Calculated properties

When iron on the hafnium site in a-O-Hf (33.3 at.% Hf, balance O) is calculated with HSE06 (remark: this method failed its lab check; a learned potential made the glass), the standard deviation over sites of the transition level above valence band (0/-1) is 0.21 eV and the standard deviation over sites of the transition level above valence band (-1/-2) is 0.26 eV.
We ran r2SCAN on Ca$_3$TaN$_3$ (space group Cmcm, #63) and found that its electron polaron mass is 0.76 m_e.
We ran HSE06 on a vacant magnesium site in AgMg$_2$GaS$_4$ (space group I$\bar{4}$2m, #121) (remark: further charges may be stable) and found that its transition level above valence band (+2/0) is 0.69 eV and its transition level below conduction band (+2/0) is 2.58 eV.
We ran r2SCAN+rVV10 on the 197Au Mössbauer spectrum of RbAuScTe3 (space group P21/m) and found that its quadrupole splitting (Au) is -1.30 mm/s, its field gradient Vzz (Au) is -12.2 ×10²¹ V/m² and its field gradient's asymmetry (Au) is 0.13.
When FePd5Au2 (space group I4/mmm) is calculated with r2SCAN + spin-orbit coupling, the orbital moments (spins along c, Fe) is 0.046 μB and the orbital moments (spins along a, Fe) is 0.079 μB.
We ran r2SCAN+rVV10 on SnSe(100) [Pnma] covered by rhombohedral Sb$_2$TeSe$_2$(0001) and found that its interface dipole is -0.04 eV.
When L12 Mn$_3$Ir is calculated with r2SCAN + spin-orbit coupling, the orbital moments (spins along c, Mn) is 0.032 μB, the orbital moments (spins along c, Ir) is 0.029 μB and the orbital moments (spins along a, Ir) is -0.009 μB.
We ran r2SCAN+rVV10 on a Cr(110) contact to 1L-GeS (remark: the sheet didn't stay whole) and found that its spacing is 1.806 Å.
When sulfur on the nitrogen site in NH$_4$CsF$_2$ (space group Pnma, #62) (chemical potential limit: equilibrium with host decomposition phases) is calculated with r2SCAN with HSE06 band edges, the formation energy with Fermi level in mid gap is 0.85 eV.
We ran r2SCAN on the 197Au Mössbauer parameters of BaAuAl$_6$ (space group P4/mmm, #123) and found that its quadrupole splitting (Au) is 0.64 mm/s, its field gradient Vzz (Au) is 6.06 ×10²¹ V/m² and its field gradient's asymmetry (Au) is 0.00.
We ran r2SCAN + spin-orbit coupling on Fe$_3$GaSn$_2$ (space group P6/mmm, #191) and found that its magnetic anisotropy constant is -0.44 MJ/m³ and its magnetic anisotropy energy is -0.095 meV per magnetic atom.
We ran r2SCAN on Sr$_2$Au$_6$Zn$_3$ (space group R$\bar{3}$c, #167) and found that its field gradient Vzz (Au) is 19.3 ×10²¹ V/m² and its field gradient's asymmetry (Au) is 0.72.
When iron on the yttrium site in YAG (yttrium aluminium garnet) (space group Ia$\bar{3}$d, #230) (under the most favorable growth conditions for the defect) is calculated with r2SCAN with HSE06 band edges, the formation energy with Fermi level at valence band top (charge 0) is 1.38 eV, the formation energy with Fermi level at valence band top (charge -1) is 4.92 eV and the formation energy with Fermi level at valence band top (charge -2) is 10.88 eV.
When HfMn$_2$Ga$_4$ (space group I4/mmm, #139) is calculated with r2SCAN + spin-orbit coupling, the orbital moments (spins along c, Mn) is 0.031 μB, the orbital moments (spins along c, Ga) is -0.001 μB, the orbital moments (spins along [1 −1 0], Mn) is 0.025 μB and the orbital moments (spins along [1 −1 0], Ga) is -0.004 μB.
When BaMn$_2$F$_6$ (space group P$\bar{3}$1m, #162) is calculated with r2SCAN + spin-orbit coupling, the orbital moments (spins along c, Mn) is 0.002 μB and the orbital moments (spins along [1 −1 0], Mn) is 0.002 μB.
We ran r2SCAN on Ca2YPt (space group Amm2) and found that its field gradient Vzz (Pt) is -14.7 ×10²¹ V/m² and its field gradient's asymmetry (Pt) is 0.02.
We ran r2SCAN on Au$_2$InSn$_3$ (space group Ibam, #72) and found that its field gradient Vzz (Au) is -3.35 ×10²¹ V/m², its field gradient's asymmetry (Au) is 0.06, its quadrupole coupling size (Au) is 44.3 MHz and its highest NQR line (Au) is 22.1 MHz.
When Sr$_2$AlMoO$_6$ (space group I4/mmm, #139) is calculated with r2SCAN+U, the rms displacement at 298 K (O, c) is 0.085 Å and the rms displacement at 298 K (O, perpendicular to c) is 0.084 Å.
When Cr$_6$MnFe (space group P4/mmm, #123) is calculated with r2SCAN + spin-orbit coupling, the orbital moments (spins along c, Mn) is 0.007 μB and the orbital moments (spins along a, Mn) is 0.007 μB.
When the 193Ir Mössbauer parameters of NbCoIrZn (space group F$\bar{4}$3m, #216) is calculated with r2SCAN, the isomer shift against Ir metal (Ir) is 1.14 mm/s, the quadrupole splitting (Ir) is -0.15 mm/s, the field gradient Vzz (Ir) is -0.97 ×10²¹ V/m² and the field gradient's asymmetry (Ir) is 0.00.
When YScAs (space group I4/mmm, #139) is calculated with r2SCAN, the Curie temperature is 243 K, the mean field temperature is 510 K and the Curie Weiss temperature is 510 K.
We ran r2SCAN on LaPt4In6 (space group I-42m) and found that its field gradient Vzz (Pt) is 9.05 ×10²¹ V/m² and its field gradient's asymmetry (Pt) is 0.95.
When La$_2$MnPt$_9$ (space group P4/mmm, #123) is calculated with r2SCAN + spin-orbit coupling, the magnetic anisotropy constant is 0.70 MJ/m³ and the magnetic anisotropy energy is 0.92 meV per magnetic atom.
We ran r2SCAN on RuOF$_3$ (space group P2$_1$2$_1$2$_1$, #19) and found that its rms displacement at 298 K (Ru, a) is 0.075 Å, its rms displacement at 298 K (Ru, b) is 0.067 Å, its rms displacement at 298 K (Ru, c) is 0.068 Å, its rms displacement at 298 K (O, a) is 0.101 Å, its rms displacement at 298 K (O, b) is 0.088 Å and its rms displacement at 298 K (O, c) is 0.094 Å.